Calculated properties

Task: estimate the PBE+D3(BJ) result for BiSb3S3Te3 [R3m] (-2% uniaxial strain along [100]).
Answer: E_strained − E_unstrained 1.915 meV per atom and tension-positive uniaxial stress -1.116 GPa